Calculated properties

half-Heusler MgCuSb by DFT (PBEsol) → average DOS within approximately ±0.2 eV of the Fermi level 0.144 states/eV per atom, intraband plasma frequency ω_p (isotropic average) 2.866 eV, bulk resistivity × MFP, directional mean 40.22 10⁻¹⁶ Ω m²
MgCu2ZnGa2 (space group P-3m1) by DFT (LDA) → average DOS within approximately ±0.2 eV of the Fermi level 0.257 states/eV per atom
VW (space group Fd-3m, No. 227), +1.5% biaxial strain in the (111) plane by LDA (VWN) → average DOS within approximately ±0.2 eV of the Fermi level 0.878 states/eV per atom, average Fermi velocity 5.232 10⁵ m/s
TaAl (space group Cmcm, No. 63) by DFT (r2SCAN) → average DOS within approximately ±0.2 eV of the Fermi level 0.451 states/eV per atom, average Fermi velocity 5.321 10⁵ m/s
NiCu2Sn2 (space group P-6m2), +1.2% shear strain between [1-100] and [0001] by MS-PBEl → average DOS within approximately ±0.2 eV of the Fermi level 0.251 states/eV per atom
TiV5W2 (space group I4/mmm, No. 139) by HISS → average DOS within approximately ±0.2 eV of the Fermi level 0.882 states/eV per atom
CoNiZn2 (space group P4/mmm, No. 123) by DFT (r2SCAN) → average DOS within approximately ±0.2 eV of the Fermi level 0.562 states/eV per atom, average Fermi velocity 3.362 10⁵ m/s
V2Al (space group Fmmm) by DFT (PBEsol) → average DOS within approximately ±0.2 eV of the Fermi level 0.873 states/eV per atom, average Fermi velocity 2.988 10⁵ m/s, intraband plasma frequency ω_p (isotropic average) 4.300 eV, bulk resistivity × MFP, directional mean 10.55 10⁻¹⁶ Ω m²
Mg2TaIn (space group P4/mmm, No. 123) by hybrid DFT (HSE06) → average DOS within approximately ±0.2 eV of the Fermi level 0.269 states/eV per atom, average Fermi velocity 6.041 10⁵ m/s, isotropic shear modulus μ (Hill approximation) 60.22 GPa, polycrystalline Young's modulus (Hill) 147.2 GPa, elastic stiffness constant C11 157.6 GPa, elastic stiffness constant C12 71.14 GPa
ZrTaRu2 (space group Fm-3m, No. 225) by DFT (PBEsol) → average DOS within approximately ±0.2 eV of the Fermi level 0.872 states/eV per atom, average Fermi velocity 3.946 10⁵ m/s, isotropic shear modulus μ (Hill approximation) 53.29 GPa, polycrystalline Young's modulus (Hill) 148.6 GPa, elastic stiffness constant C11 280.1 GPa, elastic stiffness constant C12 212.1 GPa
Mo4WRu (space group P4/mmm, No. 123) by hybrid DFT (HSE06) → average DOS within approximately ±0.2 eV of the Fermi level 0.690 states/eV per atom
La2Ag2Al (space group Immm, No. 71) by DFT (r2SCAN) → average DOS within approximately ±0.2 eV of the Fermi level 0.932 states/eV per atom, isotropic shear modulus μ (Hill approximation) 14.94 GPa, polycrystalline Young's modulus (Hill) 41.52 GPa, VRH Poisson's ratio 0.390, longitudinal wave velocity of the polycrystalline aggregate 3.501 km s⁻¹, S-wave velocity of the polycrystalline material 1.487 km s⁻¹
HfTiMoCu (space group P4mm, No. 99), on the lattice of HfTiMoPd by DFT (r2SCAN) → average DOS within approximately ±0.2 eV of the Fermi level 0.905 states/eV per atom, average Fermi velocity 3.601 10⁵ m/s
WCr2 (space group Fd-3m, No. 227) by r2SCAN+rVV10 → average DOS within approximately ±0.2 eV of the Fermi level 1.331 states/eV per atom
Ge3Si2C (space group I-4m2, No. 119), -0.5% biaxial strain in the (001) plane by GFN1-xTB (tight binding) → average DOS within approximately ±0.2 eV of the Fermi level 0.051 states/eV per atom, energy difference ΔE with respect to the unstrained lattice 0.472 meV per atom, mean biaxial stress (tension positive) -0.727 GPa
Zr6In2N (space group Fm-3m), on the lattice of Ti6In2N by WC → average DOS within approximately ±0.2 eV of the Fermi level 0.854 states/eV per atom